- Ta2Fe3Rh (space group P63/mmc): r2SCAN meta-GGA Re(ε) at 633 nm -2.6, imaginary permittivity ε″ at 633 nm 30
- La<sub>2</sub>Mg<sub>3</sub>Pd<sub>2</sub> intermetallic (space group C2/m): r2SCAN meta-GGA Re(ε) at 633 nm -8.1, imaginary permittivity ε″ at 633 nm 19
- Y<sub>3</sub>Ir<sub>3</sub>Zn intermetallic (space group Cmcm): r2SCAN meta-GGA Re(ε) at 633 nm -1.6, imaginary permittivity ε″ at 633 nm 18
- rhodium germanide (Rh<sub>3</sub>Ge<sub>2</sub>) (space group Cmcm): r2SCAN meta-GGA Re(ε) at 633 nm 4.0, imaginary permittivity ε″ at 633 nm 22
- silver antimonide (AgSb<sub>4</sub>) (space group P2<sub>1</sub>/c): r2SCAN+rVV10 Re(ε) at 633 nm 11, imaginary permittivity ε″ at 633 nm 21
- Ca3NiCu8 (space group R-3m): r2SCAN meta-GGA Re(ε) at 633 nm -8.7, imaginary permittivity ε″ at 633 nm 11
- Sc<sub>4</sub>Pd<sub>2</sub>Zn<sub>5</sub> intermetallic (space group P2/m): r2SCAN meta-GGA Re(ε) at 633 nm -9.1, imaginary permittivity ε″ at 633 nm 12
- CaScMg<sub>6</sub> intermetallic (space group P-6m2): r2SCAN meta-GGA Re(ε) at 633 nm -10, imaginary permittivity ε″ at 633 nm 12
- ScPd<sub>2</sub>Zn<sub>2</sub> intermetallic (space group C2/m): r2SCAN meta-GGA Re(ε) at 633 nm -5.5, imaginary permittivity ε″ at 633 nm 16
- CrNi<sub>7</sub> intermetallic (space group P-6m2): r2SCAN meta-GGA Re(ε) at 633 nm -13, imaginary permittivity ε″ at 633 nm 22
- Mg<sub>8</sub>CuZn<sub>4</sub> intermetallic (space group I4/m): r2SCAN meta-GGA Re(ε) at 633 nm -32, imaginary permittivity ε″ at 633 nm 12
- SrCa<sub>2</sub>Cu<sub>9</sub> intermetallic (space group R-3m): r2SCAN meta-GGA Re(ε) at 633 nm -9.4, imaginary permittivity ε″ at 633 nm 8.0
- TiPt<sub>2</sub>Ga<sub>2</sub> intermetallic (space group Pmmn): r2SCAN meta-GGA Re(ε) at 633 nm 5.2, imaginary permittivity ε″ at 633 nm 22
- Nb<sub>3</sub>Cr<sub>8</sub>Al intermetallic (space group R3m): r2SCAN meta-GGA Re(ε) at 633 nm 6.2, imaginary permittivity ε″ at 633 nm 45
- GeLa<sub>2</sub>Te (space group R-3m): r2SCAN+rVV10 Re(ε) at 633 nm 6.1, imaginary permittivity ε″ at 633 nm 7.0
- yttrium iridium boride (Y<sub>3</sub>Ir<sub>8</sub>B<sub>6</sub>) (space group Fmmm): r2SCAN meta-GGA Re(ε) at 633 nm 6.3, imaginary permittivity ε″ at 633 nm 25
- Ba<sub>5</sub>BrSe<sub>4</sub> (space group Immm): r2SCAN+rVV10 Re(ε) at 633 nm 3.1, imaginary permittivity ε″ at 633 nm 0.12
- hafnium rhodium germanide (HfRh<sub>6</sub>Ge<sub>4</sub>) (space group P-6m2): r2SCAN meta-GGA Re(ε) at 633 nm 3.1, imaginary permittivity ε″ at 633 nm 23
- HfTaMo intermetallic (space group Imma): r2SCAN meta-GGA Re(ε) at 633 nm 6.6, imaginary permittivity ε″ at 633 nm 33
- Pd<sub>3</sub>Ga intermetallic (space group I4/mcm): r2SCAN meta-GGA Re(ε) at 633 nm -2.1, imaginary permittivity ε″ at 633 nm 25
- Ge<sub>3</sub>Ni<sub>12</sub>Sb (space group P4/mmm): r2SCAN meta-GGA Re(ε) at 633 nm -15, imaginary permittivity ε″ at 633 nm 26
- La<sub>2</sub>Zn<sub>6</sub>In intermetallic (space group P-3m1): r2SCAN meta-GGA Re(ε) at 633 nm -8.3, imaginary permittivity ε″ at 633 nm 21
- Li2Nd2Ge3 (space group Cmcm): r2SCAN meta-GGA Re(ε) at 633 nm 11, imaginary permittivity ε″ at 633 nm 19
- Sc<sub>2</sub>Cu<sub>2</sub>Al intermetallic (space group P4/mbm): r2SCAN meta-GGA Re(ε) at 633 nm -2.4, imaginary permittivity ε″ at 633 nm 16